Simulation summary

HSE06-D3(BJ)//r²SCAN+rVV10 run on amorphous Si3N4 surface terminated with 4.3 NH2 and 4.3 NH per nm², etch step (*N)SiF3 + HF(g) + H2O(g) → *NH + H2O(g) + SiF4(g) (HF breaking the last Si-N back bond, with H2O as the proton's relay; once the site has reacted with 2 HF; the site also has a dative bond to *NH2), at the Si that starts bonded to F at 1.61, F at 1.61, F at 1.63, N at 1.72 and N at 2.15 Å, whose 1.72 Å bond breaks, 1.16 nm² cell (remark: r2SCAN+rVV10 missed its lab check on barriers; a higher saddle may lie on the way; its edge-sharing tetrahedra may be unusually reactive; one patch of a glass that a learned potential made; one site of one small amorphous model; the surface is metastable, as it has a lower form) finished: intrinsic activation barrier (referenced to the adsorbed reactants) = 1.67 eV
r2SCAN run on hexagonal Os (osmium) in No. 194, vacancy-mediated Ca diffusion, on Os's site, paired with a vacancy of Os (remark: not checked against measurements) finished: in-plane migration barrier, (001) plane = 3.05 eV, upper-bound activation energy for migration in three dimensions = 3.20 eV, peak energy of the highest impurity–vacancy exchange step, measured from the most strongly bound impurity–vacancy pair = 0.61 eV, vacancy–solute binding energy, positive for attraction = 0.87 eV
a mean-field microkinetic model on RPBE//rev-vdW-DF2 (worse than guessing on published processes) run on thermal (non-plasma) ALD of MoSi2 on the Mo/Si-terminated tetragonal MoSi2(110) surface, MoBr4 first, then SiCl4, then H2, doses: 10 Pa for 2 s then 100 Pa for 10 s then 100 Pa for 10 s, with 5 s purges (remark: this model missed its lab check; growth from the precursor alone may be false; self-limited growth, off the film's composition) finished: net Mo GPC at 300 °C = 1.5 atoms/nm², net Si GPC at 300 °C = 0.10 atoms/nm²
rev-vdW-DF2//r²SCAN+rVV10 run on NF3 on an initially clean (110) surface of In0.5Ga0.5As, coverage 0.69 per nm², reacted: split into NF2 (on As) and F (on Ga and In), 1 F-N bond opened (remark: the same calculation in r2SCAN+rVV10 missed its lab check; the alloy is an ordered stand-in; other products may be lower) finished: reactive chemisorption energy, gas-phase reference (negative = exothermic) = -2.32 eV
RPBE run on Mn segregated to the coincidence interface between Rh(111) and Ti(0001), one solute atom per 1.00 nm², matched at 16:13 surface cells, rotated by 13.9°, Ti strained by 1.6% and 1.6% (remark: not checked against measurements; an idealized interface, with no sites tried inside the Ti) finished: minimum segregation energy over all sites, relative to a substitutional site in bulk Rh (negative if bound) = 0.00 eV
HISS run on GaN (gallium nitride), Zn–vacancy defect pair (Zn_Ga–V_Ga), net spin 1 μB at charge +1 and 0 μB at charge 0 (remark: the same atoms are lower as another defect; such values missed their lab check) finished: emission linewidth at 0 K for electron capture by the +1 charge state = 0.45 eV, PL band width W(0 K) for hole capture by the 0 state = 0.43 eV
r2SCAN run on ZnO (zinc oxide), Sn–H defect pair (Sn_Zn–H_i), net spin 0 μB at charge +3 and 1 μB at charge +2, in a metastable form at charge +3 (remark: one charge is never the lowest (negative U); the pair isn't bound at some charges; one vibration describes it poorly; from an extrapolated curve; such barriers missed their lab check, and real ones can be far lower) finished: classical barrier to electron trapping by the defect in charge state +3, from configuration-coordinate curves = 0.00 eV
r²SCAN+rVV10 run on amorphous MgSiO3, one H2O molecule (remark: not checked against measurements; a learned potential made the glass; for the intact gas, which may also react with the glass; in some cells a lower path may be missing, or one of the path's saddles is unconfirmed, so the barrier may be too low, or the gas reacts beyond the saddle, or the top is approximate, as no saddle converged) finished: 5-cell median of the bottleneck energy on the easiest permeation path through the glass, relative to the permeant in vacuum = 1.20 eV, ZPE-corrected Ea for permeation (energy maximum on the lowest-barrier route through the amorphous solid, relative to the free gaseous permeant, median of 5 cells) = 1.33 eV, diffusion energy barrier ΔE_diff (top of the easiest pathway through the glass, with the lowest-energy site as zero), median value for 5 cells = 2.52 eV, diffusion barrier including zero-point energy, from the lowest-energy site to the top of the easiest path through the glass (median over 5 cells) = 2.56 eV
HSE06 run on N_O in the TiN(001)/a-Al2O3/TiN(001) stack with 5.2 excess O per nm², 5.3 Å from the electrode's outer plane at interface 1, in the amorphous Al2O3, at a site bonded to 3 Al, 8.6×10¹³ per cm² (remark: one site in one model; the defect moves or rebonds away from this site) finished: defect charge state q at the Fermi level of the electrode = 2 e, electron transfer to the electrode from the defect (QTAIM/Bader), number of electrons = 0.75, nearest-neighbour distance of the N atom (N–O) = 1.340 Å, Bader charge of the N atom = -0.81 e
r²SCAN+rVV10//rev-vdW-DF2 run on MoBr2(ads) → MoBr(ads) + Br(ads) on Si-terminated Mo5Si3(110) (remark: this method puts whole depositions too far uphill) finished: reaction energy for separately adsorbed reactants and products = 0.52 eV
RPBE on rescaled r²SCAN geometries run on an extra Ar atom in amorphous Ru50Ta50, in one cell, at the most stable site, with nearby atoms Ta 2.55, Ru 2.63, Ta 2.64, Ta 2.76, Ru 2.89, Ta 2.90, Ta 3.24 Å away, without zero-point energy (remark: not checked against measurements; a most stable site has a host atom moved to another place, and a lower one may have been missed; a learned potential made the glass) finished: solution energy at the most stable site per atom, relative to Ar gas = 6.54 eV
r²SCAN on PBEsol geometries run on V3Si in Pm-3n, randomly placed V atoms on Si sites, 6.2 per 100 lattice sites, or 25% of the Si sites finished: g(EF), electronic density of states per atom at the Fermi level = 1.2 states/(eV atom)
RPBE//rev-vdW-DF2 run on surface reaction Al(CH3)3_ads → Al(CH3)2_ads + CH3_ads on Ru(0001) with a F precoverage of 11.8 × 10¹⁴ atoms/cm², 1.02 nm² cell (remark: any barrier to entering the layer is left out; no saddle, as the path falls straight to the products; the top lies below the separated reactants or products) finished: highest energy on the proposed pathway, relative to the vapor-phase reactant = -0.50 eV
LAK ΔSCF on r²SCAN geometries run on amorphous In-Ga-Zn-O (In:Ga:Zn = 2:3:1), O atom (neighbours Ga at 1.94 Å (which has 4 O), Zn at 2.05 Å (4 O), In at 2.20 Å (6 O), In at 2.22 Å (5 O); 2.48 Å from the defect) at an O vacancy holding one H (charge -1; as H on metal; the missing O was bonded to 1 In and 2 Ga; nearest metals In at 1.8 Å, Ga at 1.8 Å, Ga at 2.4 Å, Zn at 2.8 Å and In at 2.9 Å) (remark: not checked against measurements; a learned potential made the glass; metals trap two of the electrons, and in HSE06 such forms are almost never as stable as charge +1; without the cell's charged background, about 0.2 eV higher per unit of positive charge) finished: ΔEB(O 1s) with respect to the pristine-film O average = -0.66 eV
optB88-vdW on rev-vdW-DF2 geometries run on bare Al(111) surface, ordered monolayer of the carboxylic acid C3H6O2 (R-COOH → RCOO* + ½ H2, R = ethyl) (remark: not checked against measurements; a thicker slab binds a little more weakly; a small difference, which magnifies errors) finished: differential reaction energy per molecule from 3.63 to 4.15 molecules/nm² (negative = favorable) = -2.5 eV, differential reaction energy per molecule from 4.15 to 4.84 molecules/nm² (negative = favorable) = -2.3 eV
r²SCAN+rVV10//rev-vdW-DF2 run on reaction Rh(Me-amd)(CO)2* → Rh(CO)2* + Me-amd* on Rh(111) precovered with 10.2 H per nm², 1.57 nm² cell, Me-amd: N,N'-dimethylacetamidinate (remark: the same calculation in rev-vdW-DF2 missed its lab check on clean surfaces' barriers; the barrier may be far too high, as the path may not begin at the reactant's lowest pose; DFT didn't follow the whole path; the slab's lower magnetic state isn't used) finished: transition-state level on the energy profile, with the gas-phase reactant as zero = -3.61 eV, ΔETS relative to the clean surface (gas-phase reference for both) = 0.32 eV
r²SCAN ΔSCF on r²SCAN+rVV10 geometries run on clean Cu(111) surface, N atom (bonded to 2 C and Sb) of intact adsorbed Sb(NMe2)3, coverage 1.14 per nm² (remark: not checked against measurements) finished: core-level N 1s binding-energy shift (relative to N bonded to 2 C and Sb in gaseous Sb(NMe2)3, after adding the adsorbate-free surface's work function) = -0.94 eV, initial-state part of the N 1s shift (relative to N bonded to 2 C and Sb in gaseous Sb(NMe2)3, after adding the adsorbate-free surface's work function) = 0.94 eV, final-state (screening) part of the N 1s shift (relative to N bonded to 2 C and Sb in gaseous Sb(NMe2)3, after adding the adsorbate-free surface's work function) = -1.88 eV
RPBE + transition-state theory with r²SCAN vibrations run on monoclinic Al8Mo3 in No. 12, native Mo interstitial, cell with β = 101° (remark: the same calculation in r2SCAN missed its lab check on diffusion in compounds; its lowest form is Mo on Al's site plus Al interstitial; a lower path may exist; the path runs obliquely to this direction) finished: log10 of the defect diffusion coefficient along the c axis in cm²/s at 300 °C = -11.4
r²SCAN ΔSCF run on AlN (aluminum nitride), Hf–vacancy defect pair (Hf_Al–V_N), charge -2, atom: N with 3 Al at 1.85 to 1.89 Å and 1 Hf at 2.18 Å, 2.2 Å from the defect (remark: such values missed their lab check) finished: binding-energy shift of the N 1s photoemission peak from its position in the defect-free material = -1.31 eV, initial-state contribution to the N 1s core-level shift relative to the perfect crystal = -1.04 eV, final-state term of the N 1s CLS (referenced to the defect-free bulk) = -0.27 eV
r²SCAN-D4//ωB97X-D3(BJ) (ωB97X-V for some structures) run on intermediate in the gas-phase ligand metathesis WBr5 + AlH(CH3)2 → WHBr4 + Al(CH3)2Br, doublet, with both the old and the new bonds, off the path (remark: not checked against measurements; strong spin-orbit coupling is left out) finished: H(298 K) − ΣH(free reactants, 298 K) = -155.1 kJ mol⁻¹
r²SCAN+rVV10 run on hydroxyl-covered β-Ga2O3(010) surface bearing 5.8 terminal and 5.8 bridging OH groups nm⁻², reaction O-H* + O-Ga(NMe2)2* → (O)2Ga(NMe2)* + HNMe2 (later ligand exchange; following O-H* + Ga(NMe2)3 → O-Ga(NMe2)2* + HNMe2; the grafted Ga is bonded to one O and one OH of the surface), 1.37 nm² cell (remark: other bonds change too) finished: zero-point vibrational energy correction to Ea, relative to an intermediate = 0.02 eV, ZPE contribution to the reaction energy, taken to the separated products = 0.02 eV
r2SCAN run on Sc segregant at the N-terminated Cu(111)/TiN(111) coincidence interface, one solute atom per 0.66 nm², matched at 4:3 surface cells, rotated by 30°, TiN strained by -2.4% and -2.4% (remark: not checked against measurements; an idealized interface, with no sites tried inside the TiN; the two sides sheared, so it depends on the coverage) finished: free-surface segregation energy of a solute from a substitutional site in bulk Cu to the TiN fracture surface (negative if bound) = -4.53 eV
transition-state theory on r²SCAN+rVV10 run on glassy As2Se3, one NH3 molecule, at one cell's bottleneck, centred 1.48 Å from the nearest atom of the undisturbed glass, closest contact H to Se 2.31 Å (remark: not checked against measurements; a learned potential made the glass; one of the path's saddles is unconfirmed, so the barrier may be too low; a lower path may be missing; uncertain by an order of magnitude or more; a real film may be far more permeable) finished: base-10 logarithm of the gas permeability of that cell in mol/(m·s·Pa) at 200 °C in the dilute limit = -21.8, base-10 logarithm of the gas permeability of that cell in mol/(m·s·Pa) at 400 °C in the dilute limit = -19.8
ωB97M-V/SMD//B3LYP-D4 run on the aqueous cleavage of the Si-O bond of Si(OH)3-OSi(NH2)3 (a cluster model of silicon oxynitride) by HF2⁻, 3 further explicit waters, etchant at 1 mol/L, associative path (remark: this method missed its lab check) finished: Gibbs energy change ΔG for forming the prereaction complex from the separated reactants at 25 °C = -11.5 kJ mol⁻¹, G_rel of the 1st TS (forming Si–F bond, 25 °C, zero at separated reactants) = 29.0 kJ mol⁻¹, relative Gibbs energy of the intermediate adduct (25 °C, separated reactants taken as zero) = 12.6 kJ mol⁻¹, G_rel(TS2) at 25 °C (Si–O bond rupture, isolated reactants = 0) = 30.2 kJ mol⁻¹, ΔG(separated reactants → product complex) at 25 °C = 11.1 kJ mol⁻¹
LAK on r²SCAN geometries run on P-4m2 phase of Si3Ge with boron substituted for 1.04% of its silicon atoms (3.8×10²⁰ dopants per cm³), ordered alloy, periodic array of neutral dopants, site beside 4 Si, at the undoped r2SCAN lattice, site symmetry -42m, no spin-orbit coupling (remark: not checked against measurements; another form is close in energy, and other methods may prefer it) finished: EV − EF = 0.181 eV, E_CBM − EF = 1.080 eV
RPBE on r²SCAN geometries run on hexagonal MoP (molybdenum phosphide) in No. 187, solute Ag atoms, rich limits set by the pure elements or spontaneous vacancies, ignoring other compounds (remark: the same calculation in r2SCAN missed its lab check) finished: equilibrium activation energy for diffusion by the P vacancy mechanism, relative to its most stable site (Mo-rich limit) = 3.16 eV, equilibrium Ea for P-vacancy-assisted diffusion from the ground-state site, P-rich = 6.34 eV
r²SCAN+rVV10 run on SiHCl3 over chlorinated rutile TiO2(110) bearing Cl at 2.6 nm⁻² in terminal and 2.6 nm⁻² in bridging sites, coverage 0.87 per nm², intact (remark: not checked against measurements; depends on the slab's thickness) finished: ΔE_ads (negative means binding) = -0.65 eV
DD-r²SCAN run on GaP (gallium phosphide), Rh at the Ga position, net spin 2 μB at charge 0 and 3 μB at charge -1, in a metastable form at charge 0 (remark: such values missed their lab check) finished: vertical emission energy for radiative electron capture at charge state 0 = 1.23 eV, vertical photoionization energy for electron emission from charge state -1 = 1.57 eV, vertical emission energy for radiative capture of a hole by the defect in charge state -1 = 0.78 eV, vertical optical ionization energy, hole to the valence band, initial charge state 0 = 1.13 eV
r²SCAN+rVV10 run on Mo/o-ZrO2/Mo stack in short circuit ((001)-oriented Pca2_1 film, (110)-oriented metal), 8 cation planes thick, bcc Mo strained to fit the film, abrupt single-domain model, polarization counted from cubic fluorite, polarized from bottom to top, with one O moved from the film's outermost layer into the electrode at the bottom interface, one per 80 Å², neutral cell, planes counted from the interface that the polarization points away from (remark: not checked against measurements) finished: layer-resolved density of states at EF for cation layer 7 = 0.0081 per eV per cation, layer-resolved density of states at EF for cation layer 8 = 0.16 per eV per cation
DD-PBE0 on HSE06 geometries run on α-quartz GeO2 in P3121, F on O's site next to Y on Ge's site, charge -1, spin 1/2, about C1 symmetry (remark: this charge is never the stable one) finished: total spin-up minus spin-down population of the F atoms = 0.13 electrons, total spin-up minus spin-down population of the Ge atoms = 0.50 electrons, total spin-up minus spin-down population of the O atoms = 0.33 electrons, total spin-up minus spin-down population of the Y atoms = 0.04 electrons
harmonic transition-state theory on rev-vdW-DF2 run on SiCl4* → SiCl3* + Cl* on Si-terminated C54-TiSi2(111) with 13.2 F/nm² preadsorbed, 1.36 nm² cell (remark: this method missed its lab check on clean surfaces' barriers; the surface itself rearranges; the layer rearranges into a lower form than its reference; the layer has a lower arrangement that the search missed; the barrier may be too high, as the path starts above the reactants' lowest state; counts from the reactant's rearranged layer; the top may be too high, as its layer is in a higher form than the reactant's; the search may have missed a lower arrangement of the layer; may include a further rebuilding of the surface; the layer is metastable; may be too fast, as any rise to the separated fragments isn't counted) finished: log10 of the forward rate constant in s⁻¹ at 200 °C = -17.7, log10 of the forward rate constant in s⁻¹ at 300 °C = -12.5, log10 of the forward rate constant in s⁻¹ at 400 °C = -8.9
r²SCAN+rVV10//rev-vdW-DF2 run on reaction AlH(iPr-amd)* → AlH* + iPr-amd* on Co(0001), iPr-amd: N,N'-diisopropylacetamidinate (remark: the same calculation in rev-vdW-DF2 missed its lab check; its magnetic state may differ from rev-vdW-DF2's) finished: Ea from the adsorbed reactant = 0.55 eV